Calculated properties

Within DFT-HSE06, a defect pair of a N atom occupying an O lattice site and a vacancy on the O sublattice (N<sub>O</sub>–V<sub>O</sub>) in α-SnO (space group P4/nmm, No. 129) is found to have a binding energy E<sub>b</sub> (positive if bound) for Fermi energy at the valence band edge of 0.61 eV, a binding energy E<sub>b</sub> (positive if bound) for Fermi energy at mid-gap of 0.55 eV, a binding energy E<sub>b</sub> (positive if bound) for Fermi energy at the conduction band edge of 0.15 eV and a binding energy E<sub>b</sub> (positive if bound) for neutral pair from neutral constituents of 0.58 eV. An isolated Sc impurity in fct PtFe was studied in DFT-r2SCAN (remark: it replaces Fe), where its solution energy E<sub>sol</sub> at solute saturation equals 0.67 eV, its ΔV equals 6.2 Å³ per solute atom and its impurity moment μ<sub>imp</sub> equals -0.1 μB. The (110) surface of tetragonal GaAgS<sub>2</sub> (outermost layer S, subsurface AgGa, from the bulk band edges) was studied in DFT-HSE06, where its ionisation energy equals 6.5 eV. Within DFT-r2SCAN, the Co2Si2Tb(001) surface (space group #139) (Si-terminated, with 2 Co beneath) is found to have a vacuum work function of 4.7 eV. Within r²SCAN with HSE06 band edges, a Mn atom occupying an Al lattice site (Mn<sub>Al</sub>) in Al<sub>2</sub>CaSiO<sub>6</sub> (space group Cc, No. 9) (Wyck. 4a, frac. coords. 0.3 0.4 0.97) (remark: further charges may be stable) is found to have a (2+/+) CTL above the VBM of 1.45 eV, a (2+/+) CTL below the CBM of 5.19 eV, a (-/2-) CTL above the VBM of 6.16 eV and a (-/2-) CTL below the CBM of 0.48 eV. Within r²SCAN with HSE06 band edges, a vacancy on the Cu sublattice (V<sub>Cu</sub>) in wurtzstannite HgCu<sub>2</sub>GeS<sub>4</sub> (at the chemical potential limit most favorable to the defect) is found to have a formation energy ΔE<sub>f</sub> with the Fermi level at the center of the bandgap of 0.25 eV. Within r²SCAN with HSE06 band edges, a N atom occupying an O lattice site (N<sub>O</sub>) in Ta<sub>3</sub>LaO<sub>9</sub> (space group C2/m, No. 12) (crystallographic position 8j, x/a = 0.01, y/b = 0.24, z/c = 0.77) (remark: further charges may be stable) is found to have an emission linewidth at 300 K for electron capture by the 0 charge state of 0.68 eV. An As atom occupying a Ge lattice site (As<sub>Ge</sub>) in GeS<sub>2</sub> (space group P4<sub>2</sub>/nmc, No. 137) was studied in r²SCAN+rVV10 with HSE06 band edges, where its emission linewidth at 300 K for electron capture by the +1 charge state equals 0.45 eV. Within r²SCAN+U, the (110) surface of NiLa<sub>2</sub>O<sub>3</sub>F<sub>2</sub> (space group Cccm, No. 66) (outermost layer La, subsurface F, from the bulk band edges) is found to have an electron affinity χ of 0.1 eV. Within DFT-r2SCAN, a statistically disordered mixed crystal of Y<sub>0.875</sub>La<sub>0.125</sub>ScO<sub>3</sub> (space group Pnma, No. 62) is found to have a mixing enthalpy of 5.4 meV/atom, a symmetric Margules parameter W of 0.245 eV per shared site, a volumetric mass density of 5.04 g/cc and a (V − V<sub>Vegard</sub>)/V<sub>Vegard</sub> of 0.1 %. Within DFT-r2SCAN, the (101) surface of CuSmSrS<sub>3</sub> (space group Pnma, No. 62) (outermost layer Cu, subsurface half a plane of S and S) (remark: 4f levels left out) is found to have an occupied surface-state energy relative to the VBM of 0.89 eV and a mean tensile surface stress (τ<sub>11</sub> + τ<sub>22</sub>)/2 of 0.3 N/m. Within r²SCAN with HSE06 band edges, a vacancy on the Sr sublattice (V<sub>Sr</sub>) in SrZrP<sub>2</sub>O<sub>8</sub> (space group P-1, No. 2) (at the chemical potential limit most favorable to the defect) is found to have a formation energy ΔE<sub>f</sub> with the Fermi level at the center of the bandgap of 1.68 eV. Within r²SCAN with HSE06 band edges, a N atom occupying an O lattice site (N<sub>O</sub>) in Mo<sub>3</sub>Y<sub>2</sub>O<sub>12</sub> (space group Pba2, No. 32) (direct coordinates 0.01 0.37 0.43, Wyckoff symbol 4c) is found to have a zero-phonon transition energy for electron capture by the q = 0 defect of 2.69 eV, a relaxation energy for electron capture in charge state 0 of 1.02 eV, a mean phonon energy E<sub>ph</sub> for capture of an electron by the 0 charge state of 71 meV, a Huang–Rhys factor S (lower bound, electron capture, q = 0) of 14.3, a classical barrier for nonradiative electron capture in the 0 charge state of 0.68 eV and a peak emission energy E<sub>em</sub> for electron capture at charge 0 (if radiative) of 1.67 eV. Within DFT-HSE06, a statistically disordered mixed crystal of Sc<sub>0.133</sub>In<sub>0.867</sub>N (space group P6<sub>3</sub>mc, No. 186) is found to have a calculated energy gap including spin-orbit interaction of 1.32 eV. Within DFT-HSE06, the (01-12) surface of trigonal YOF (outermost layer OF, subsurface Y, from the bulk band edges) is found to have an ionisation energy of 7.6 eV. Within DFT-r2SCAN, the (010) surface of PtNi<sub>3</sub> (space group Pmmm, No. 47) (outermost layer half a plane of Ni, subsurface NiPt) is found to have a surface relaxation Δz of the outer Ni atoms (relative to the slab center, outward positive) of -0.15 Å. Within r²SCAN+rVV10, the (110) surface of Cd<sub>3</sub>HgTe<sub>4</sub> (space group I-42m, No. 121) (outermost layer HgCdTe<sub>2</sub>, subsurface Cd<sub>2</sub>Te<sub>2</sub> and, on the other side, outermost layer Cd<sub>2</sub>Te<sub>2</sub>, subsurface HgCdTe<sub>2</sub>) is found to have a mean E<sub>surf</sub> of 0.34 J/m^2 and a mean surface stress (f<sub>xx</sub> + f<sub>yy</sub>)/2 (tension positive) of 0.3 N/m. Within r²SCAN+rVV10, the (110) surface of K2SnBi (space group Pbcm) (ending in K over K and K) is found to have a specific surface energy of 0.3 J/m^2. Within DFT-HSE06, the (010) surface of Sr2PbO4-type Mn<sub>2</sub>GeO<sub>4</sub> (outermost layer O, subsurface Mn, from the bulk band edges) is found to have an ionisation energy of 5.4 eV. Within DFT-r2SCAN, the (010) surface of NbCo2B (space group P21/c) (ending in 2 Co over NbB) is found to have a mean tensile surface stress (τ<sub>11</sub> + τ<sub>22</sub>)/2 of 3.7 N/m. The (100) surface of Sr3NF3 (space group Pm-3m) (ending in SrF2 over Sr2NF, from the bulk band edges) was studied in DFT-r2SCAN, where its electron affinity χ equals 0.5 eV. A Mg atom occupying an In lattice site (Mg<sub>In</sub>) in Al<sub>3</sub>InP<sub>4</sub> (space group P-43m, No. 215) was studied in r²SCAN with HSE06 band edges, where its acceptor ionization energy (0/-) equals 0.14 eV and its (0/-) CTL below the CBM equals 2.27 eV. Within DFT-r2SCAN, a defect pair of a Ba atom occupying a Hf lattice site and a Ca atom occupying a Hf lattice site (Ba<sub>Hf</sub>–Ca<sub>Hf</sub>) in monoclinic HfO<sub>2</sub> is found to have a metastable (3-/4-) CTL above the VBM of 1.61 eV. A vacancy on the Se sublattice (V<sub>Se</sub>) in Ba<sub>2</sub>AsSe<sub>3</sub>Br (space group Pnma, No. 62) (Wyckoff 8d, x = 0.21, y = 0.0, z = 0.42) was studied in r²SCAN+rVV10 with HSE06 band edges (remark: further charges may be stable), where its (2+/+) CTL above the VBM equals 0.59 eV, its (2+/+) CTL below the CBM equals 2.00 eV, its (+/0) CTL above the VBM equals 0.92 eV and its donor ionization energy (+/0) equals 1.67 eV.